Li7N2Br in Cmmm | r2SCAN meta-GGA | shortest Li–N bond length 1.92 Å | shortest Li–Br bond length 2.83 Å
La2FeCuC in P4/mmm | r2SCAN meta-GGA | shortest Fe–C bond length 1.87 Å | shortest La–C bond length 2.66 Å | shortest La–Cu bond length 3.25 Å
ScHfGa4 in No. 71 | r2SCAN meta-GGA | minimum Ga–Ga interatomic distance 2.46 Å | shortest Sc–Ga bond length 2.94 Å | shortest Hf–Ga bond length 2.95 Å
CsPbHgBr3 in No. 12 | r2SCAN+rVV10 | shortest Pb–Br bond length 2.84 Å | minimum Hg–Hg interatomic distance 3.31 Å | shortest Cs–Br bond length 3.63 Å
Cs2VBr5 in I4mm | r2SCAN+U+rVV10 | shortest V–Br bond length 2.38 Å | shortest Cs–Br bond length 3.71 Å
YSc6S8 in Fm-3m | r2SCAN meta-GGA | shortest Sc–S bond length 2.61 Å | shortest Y–S bond length 2.69 Å
Li2CaPbBr6 in No. 146 | r2SCAN+rVV10 | shortest Li–Br bond length 2.65 Å | shortest Ca–Br bond length 2.88 Å | shortest Pb–Br bond length 3.00 Å
K2NdP2S7 in No. 14 | r2SCAN+rVV10 | shortest P–S bond length 2.00 Å | shortest Nd–S bond length 2.88 Å | shortest K–S bond length 3.20 Å
CaCuGe in P-6m2 | r2SCAN meta-GGA | shortest Cu–Ge bond length 2.46 Å | shortest Ca–Ge bond length 3.11 Å
ordered Ba0.5Sr0.5Y2CuO5 in No. 26 | r2SCAN+U | shortest Cu–O bond length 1.97 Å | shortest Y–O bond length 2.28 Å | shortest Sr–O bond length 2.52 Å | shortest Ba–O bond length 2.55 Å
VPd8Pt2 in C2/m | r2SCAN meta-GGA | minimum Pd–Pd interatomic distance 2.67 Å | shortest V–Pd bond length 2.69 Å | minimum Pt–Pt interatomic distance 2.74 Å
AgICl5 in No. 2 | r2SCAN+rVV10 | shortest Ag–Cl bond length 2.42 Å | shortest I–Cl bond length 2.42 Å
BaThI6 in Cc | r2SCAN+rVV10 | shortest Th–I bond length 3.04 Å | shortest Ba–I bond length 3.39 Å
sudburyite (PdSb) in P63/mmc | r2SCAN meta-GGA | shortest Pd–Sb bond length 2.76 Å
Pt5CuZn6 in No. 65 | r2SCAN meta-GGA | shortest Pt–Zn bond length 2.61 Å | shortest Cu–Zn bond length 2.66 Å
Hf3NiRh2Ga2Al in No. 38 | r2SCAN meta-GGA | shortest Ni–Al bond length 2.45 Å | shortest Ni–Ga bond length 2.47 Å | shortest Rh–Al bond length 2.69 Å | shortest Hf–Rh bond length 2.73 Å
NpH3F9 in No. 9 | r2SCAN+rVV10 | shortest H–F bond length 0.97 Å | shortest Np–F bond length 1.98 Å
CdAlCrO4 in No. 91 | r2SCAN+U | shortest Al–O bond length 1.93 Å | shortest Cr–O bond length 2.02 Å | shortest Cd–O bond length 2.13 Å
orthorhombic MnNiSi | r2SCAN meta-GGA | shortest Ni–Si bond length 2.25 Å | shortest Mn–Si bond length 2.48 Å
MnScCl6 in No. 5 | r2SCAN+U+rVV10 | shortest Mn–Cl bond length 2.29 Å | shortest Sc–Cl bond length 2.44 Å
Li5Cu3O6 in P1 | r2SCAN meta-GGA | shortest Cu–O bond length 1.83 Å | shortest Li–O bond length 1.87 Å
Nb2Ru2Zn in No. 63 | r2SCAN meta-GGA | shortest Nb–Ru bond length 2.59 Å | shortest Ru–Zn bond length 2.70 Å
Y3RhIr2Al2Sn in No. 38 | r2SCAN meta-GGA | shortest Rh–Al bond length 2.63 Å | shortest Ir–Al bond length 2.70 Å | shortest Rh–Sn bond length 2.74 Å | shortest Y–Rh bond length 2.84 Å | shortest Y–Ir bond length 2.89 Å
ZrRuAl3 in No. 221 | r2SCAN meta-GGA | shortest Ru–Al bond length 2.60 Å | minimum Al–Al interatomic distance 2.66 Å | shortest Zr–Al bond length 2.87 Å
Sr3Cu2In9 in No. 71 | r2SCAN meta-GGA | shortest Cu–In bond length 2.71 Å | minimum In–In interatomic distance 2.92 Å | shortest Sr–In bond length 3.47 Å
BaSr4Ir in C2/m | r2SCAN meta-GGA | minimum Ir–Ir interatomic distance 2.58 Å | shortest Sr–Ir bond length 2.90 Å | shortest Ba–Sr bond length 4.27 Å
Sr3N2 in C2/m | r2SCAN meta-GGA | shortest Sr–N bond length 2.49 Å
BaMg3Zn2 in No. 191 | r2SCAN meta-GGA | shortest Mg–Zn bond length 2.86 Å | shortest Ba–Zn bond length 3.44 Å
Hf3Ge in No. 82 | r2SCAN meta-GGA | shortest Hf–Ge bond length 2.73 Å
SrMgGaAl2 in No. 44 | r2SCAN meta-GGA | shortest Ga–Al bond length 2.56 Å | shortest Mg–Ga bond length 2.72 Å | shortest Sr–Ga bond length 3.38 Å
Ba4AsI5 in No. 12 | r2SCAN+rVV10 | shortest Ba–As bond length 3.28 Å | shortest Ba–I bond length 3.41 Å
BaCu2P2 in No. 139 | r2SCAN meta-GGA | shortest Cu–P bond length 2.34 Å | shortest Ba–P bond length 3.35 Å